| Crystal | Space group | System | Theory | Remark | γ_surf [J/m2] | experiment |
|---|---|---|---|---|---|---|
| ordered W0.5Mo0.5 | #65 | (100) facet, 9.4-Å-thick slab | DFT-PBE | doubtful: it includes the strain energy of another functional's geometry | 3.78 | - |
| LaIrSi3 | #107 | (100) facet, 4.3-Å-thick slab | RPBE | doubtful: it includes the strain energy of another functional's geometry | 1.18 | - |
| Fe2CoNi | P4/mmm | (110) surface, 4.0 Å film | DFT (LDA) | - | 2.45 | - |
| CoFe | #74 | (001) facet, 4.0-Å-thick slab | DFT (LDA) | doubtful: it includes the strain energy of another functional's geometry | 3.02 | - |
| FeCoSi4 | R-3m | (11-20) surface, 7.6 Å film | DFT-r2SCAN | doubtful | 1.80 | - |
| WMo3C4 | Imm2 | (100) surface, 7.2 Å film | DFT-r2SCAN | doubtful: it includes the strain energy of another functional's geometry | 3.70 | - |
| NbRu2Al | #225 | (110) facet, 4.4-Å-thick slab | DFT-PBE | - | 2.37 | - |
| MnFe2Co2 | #71 | (001) facet, 12.3-Å-thick slab | DFT-PBEsol | doubtful | 3.02 | - |
| InBP2 | #160 | (11-20) facet, 7.3-Å-thick slab | r2SCAN+rVV10 | doubtful: it includes the strain energy of another functional's geometry | 0.37 | - |
| WSiC2 | P63mc | (11-20) surface, 7.8 Å film | SevenNet-l3i5 (machine-learned potential) | - | 2.61 | - |
| CoNi2Si6 | Immm | (100) surface, 5.7 Å film | PET-OMat-S (machine-learned potential) | - | 1.45 | - |
| MgTiAgTl | #216 | (110) facet, 7.2-Å-thick slab | PET-OMat-S (machine-learned potential) | - | 0.75 | - |
| W3GeSi5 | #5 | (001) facet, 6.6-Å-thick slab | DFT-PBEsol | - | 2.27 | - |
| ZrN | #194 | (10-10) facet, 11.1-Å-thick slab | DFT-PBEsol | doubtful: it includes the strain energy of another functional's geometry | 1.76 | - |
| gamma-LiFeO2 | I41/amd | (001) surface, 4.2 Å film | rigid-ion Morse (force field) | not the ground state | 2.18 | - |
| Co | #225 | (001) facet, 19.3-Å-thick slab | EAM (force field) | - | 2.47 | Co (Fm-3m): mean surface energy = 2.282 J/m² (high temperature, near melting point) |
| TiAs2 | #58 | (010) facet, 9.8-Å-thick slab | DFT (LDA) | doubtful: it includes the strain energy of another functional's geometry | 1.30 | - |
| VWSi4 | C2/m | (110) surface, 8.9 Å film | SevenNet-l3i5 (machine-learned potential) | - | 1.85 | - |
| ordered Cd0.2Zn0.8S0.2Te0.8 | #44 | (100) facet, 6.5-Å-thick slab | PET-MAD-S 1.6 (machine-learned potential) | - | 0.38 | - |
| Cu2O | #224 | (111) facet, 9.8-Å-thick slab | PBEsol+U | doubtful: it includes the strain energy of another functional's geometry | 0.91 | - |
| ordered GaP0.2As0.8 | #160 | (11-20) facet, 7.9-Å-thick slab | DFT-PBEsol | - | 0.70 | - |
| Hf2V2CN3 | C2/m | (010) surface, 6.1 Å film | DFT-r2SCAN | doubtful: it includes the strain energy of another functional's geometry | 2.79 | - |
| BaZnO2 | #152 | (10-10) facet, 11.9-Å-thick slab | DFT-PBEsol | - | 0.91 | - |
| TaW2Mo2 | #12 | (100) facet, 12.9-Å-thick slab | DFT-r2SCAN | - | 3.66 | - |